Compound & Space group & Theory & Remark & Result & experiment \\
\hline
Zn$_2$BaAs$_2$ & P$\bar{3}$m1 & r²SCAN+rVV10 & - & magnetic moment 0.0 μ_B/atom & - \\
Sr$_2$Ba$_3$F$_{10}$ & R$\bar{3}$m & HSE06 & - & calculated bandgap energy 8.7 eV & - \\
V$_{16}$Ta$_5$Zr$_3$ & P$\bar{4}$3m & r2SCAN & - & calculated bandgap energy 0.0 eV & - \\
Co$_3$CuSe$_4$ & I$\bar{4}$2m & r2SCAN & - & enthalpy of formation -0.3 eV/atom & - \\
Mg4Pd3Bi & R-3m & r2SCAN & - & central 80% width of the occupied Pd d PDOS 2.40 eV & - \\
AuCs$_3$F$_4$ & Pm$\bar{3}$m & r2SCAN & - & enthalpy of formation -2.1 eV/atom & - \\
Al$_4$Pt$_4$Y & P4/nmm & r2SCAN & - & V/N 17 Å3/atom & - \\
In$_4$SbP$_3$ & I$\bar{4}$2m & r2SCAN & - & enthalpy of formation -0.3 eV/atom & - \\
GaCu$_2$Se$_2$I & Cmc2$_1$ & r²SCAN+rVV10 & - & enthalpy of formation -0.4 eV/atom & - \\
NbNaO$_2$ & P$\bar{6}$m2 & r2SCAN & - & mass per unit volume 5.52 g cm⁻³; cohesion energy 5.70 eV/atom & - \\
Cr$_2$Mn$_3$O$_6$ & C2/m & r²SCAN+U & - & enthalpy of formation -2.1 eV/atom & - \\
GaCoSc & Pnma & r2SCAN & - & max. atomic moment 1.25 μB; magnetisation μ$_{0M}$ 0.00 T; absolute spin polarisation at the Fermi level 0.0 %; energy change from FM to the most stable non-FM ordering -54 meV per magnetic atom & - \\
Ni$_2$NaSi$_2$ & I4/mmm & r2SCAN & - & V/N 14 Å3/atom & - \\
titanium(III) oxyfluoride (TiOF) & Pca2$_1$ & r²SCAN+U & - & mass per unit volume 4.38 g cm⁻³; energy relative to the most stable decomposition products 33 meV atom⁻¹ & TiOF (rutile, P42/mnm): density = 4.22 g/cm³ (X-ray density, X-ray cell) \\
Sr$_2$TlLiO$_4$ & P2/m & a search for the first decomposition (r²SCAN), in part estimated by learned potentials & - & first-stage gravimetric O$_2$ release capacity 2.8 % & - \\
Tl5Tm2Bi3Te10 & C2/m & r²SCAN+rVV10 & - & modulus of rigidity (G) 21 GPa; elastic modulus (E) 52 GPa & - \\
WFeP & Pnma & r2SCAN & the magnetic order is undecided & magnetic moment 0.0 μ_B/atom & - \\
CsCdAs & P63/mmc & r²SCAN+rVV10 & - & calculated bandgap energy 0.2 eV & - \\
GeSeS & Pm & r²SCAN+D4 & - & magnetic moment 0.0 μ_B/atom & - \\
CoAsO4 & Cmcm & r²SCAN+U & - & enthalpy of formation -1.3 eV/atom & - \\
cesium silver iron chloride (Cs$_2$AgFeCl$_6$) & Fm$\bar{3}$m & r²SCAN+U+rVV10 & - & mass per unit volume 4.03 g cm⁻³ & - \\
GaOs$_2$Sc & Fm$\bar{3}$m & PBE & - & mass per unit volume 13.37 g cm⁻³; energy relative to the most stable decomposition products 298 meV atom⁻¹; cohesion energy 5.96 eV/atom; density of states at the Fermi energy 1.15 per eV per atom & - \\
AlKSiS$_4$ & I$\bar{4}$ & r2SCAN & - & mass per unit volume 2.01 g cm⁻³; energy relative to the most stable decomposition products -30 meV atom⁻¹; cohesion energy 4.22 eV/atom & - \\
ZnAg$_3$KS$_3$ & P$\bar{6}$c2 & r²SCAN+rVV10 & - & magnetic moment 0.0 μ_B/atom & - \\